Simulation summary

Ge₃Si₅ (R3m), Vac_Ge[0] (site 3 of 3), Ge-rich case, periodic cell with 32 atoms | SevenNet-l3i5 (machine-learned potential) | ΔE_f: 2.71 eV
Zr₆P₂O (C2/m), Vac_Zr[0] (15-fold site), 27-atom supercell, elemental reference states | DFT (PBE) (remark: doubtful: it includes the strain energy of another functional's geometry) | ΔE_f: 2.70 eV
TaWS₄ (P6̄m2), Vac_W[0], 24-atom supercell, elemental reference states | r2SCAN meta-GGA (remark: doubtful: it includes the strain energy of another functional's geometry) | ΔE_f: 6.34 eV
1T-lithium titanium disulfide, Li_Ti[0], 36-atom supercell, elemental reference states | PET-MAD-S 1.6 (machine-learned potential) | ΔE_f: 1.10 eV